According to DD-PBE0 on HSE06 geometries, a Mo_Si center in 4H-CSi (No. 186) (4H polytype, charge -1, spin 3/2, on the quasi-cubic site of Si, about Cs symmetry, nucleus: Si with 4 C at 1.85 to 1.91 Å, 3.06 Å from the atom with the most spin, mean of 3 alike) has a spin density integrated over the atom's Voronoi cell of 0.020 electrons. At the DD-PBE0 on HSE06 geometries level, the Ba_Hf–W_Hf pair in monoclinic HfO2 (charge +1, spin 1/2, about C1 symmetry, nucleus: Hf with 8 O at 2.02 to 2.88 Å, 2.17 Å from the atom with the most spin) (remark: a lower, rearranged state exists) shows a spin density integrated over the atom's Voronoi cell of -0.007 electrons. At the PBEsol on HSE06 geometries level, the In_Si–Cr_i pair in diamond cubic Si (charge 0, spin 5/2, about C3v symmetry, nucleus: Si with 4 Si at 2.35 to 2.42 Å and 1 Cr at 2.74 Å, 2.74 Å from the atom with the most spin, mean of 3 alike) shows a spin density integrated over the atom's Voronoi cell of 0.074 electrons.